crystal; space group; system; method; remark; result
monoclinic zirconium(IV) oxide; P2₁/c, no. 14; Ag substituting for Zr (AgZr), chemical potentials referenced to the elemental phases; rev-vdW-DF2 with HSE06 band edges; not checked against measurements; "formation energy ΔEf with the Fermi level at the center of the bandgap 10.82 eV; stable charge state q at midgap EF -2 e"
gas-phase dissociative electron attachment e⁻ + TaCl4(acac) → TaCl4⁻ + acac; -; acac: acetylacetonato; B2GP-PLYP-D3(BJ)//ωB97X-D3(BJ); "not checked against measurements; a ground state's spin is unsure"; 0 K thermochemical threshold energy 2.89 eV
gas-phase reaction IrCl(PF3)2 → Ir(PF3)2 + Cl; -; -; ωB97M(2)//PBE0-D3(BJ); not checked against measurements; bond dissociation enthalpy at 298 K 441.8 kJ/mol
gaseous SiMe2Cl; -; name: chlorodimethylsilicon; CCSD(T)//ωB97X-D3(BJ); -; adiabatic EA 1.56 eV
a single Cu adatom on Ta(110) with Pt in a quarter of its top layer; -; -; r2SCAN+rVV10; the added element's arrangement is assumed; "shortest distance to an Ta atom at the transition state of the lowest-barrier hop 2.49 Å; height above the topmost atom of the clean surface at the saddle point of the lowest-barrier hop 2.01 Å; atoms-in-molecules (AIM) charge at the saddle point of the minimum-barrier hop -0.36 e; absolute Hirshfeld spin moment of the adatom at the saddle point of the easiest hop 0.00 Bohr magnetons"
In-Ga-Zn oxide (amorphous, 2:1:3 metal atomic ratio); -; "O atom (bonded to 1 In and 3 Zn; 3.05 Å from the defect) at an O vacancy holding two H (charge 0; as two H on metals; the missing O was bonded to 1 In and 2 Zn; nearest metals Zn at 2.2 Å, In at 2.2 Å, Zn at 2.4 Å, In at 2.9 Å and Zn at 3.2 Å)"; DFT-r2SCAN; "not checked against measurements; a learned potential made the glass; with the core hole its sign may differ"; "ΔEB(O 1s, initial state) with respect to the pristine-film O average -0.12 eV; initial-state O 1s core-level binding energy shift relative to the same atom in the defect-free structure -0.04 eV"
gas-phase DEA reaction CFCl + e⁻ → CF + Cl⁻; -; -; PBE0-D3(BJ)//ωB97X-D3(BJ); not checked against measurements; 0 K thermochemical threshold energy -0.06 eV
Si(111) with a full layer of H, one on each top Si atom; -; etch step I(g) → I (on the site's own Ge), with the surface's Ge-I parted (the first reaction of I• near the Ge-Si back bond of (*Si)GeI3), A = 1.15 nm² per surface cell; HSE06-D3(BJ)//r2SCAN+rVV10; "this method missed its lab check on barriers; a barrierless path may exist; another bond may react more easily; its electronic state is in doubt; semilocal DFT tends to lower or remove radicals' barriers"; "energy barrier from the adsorbed state 0.98 eV; Ea,rev 1.01 eV"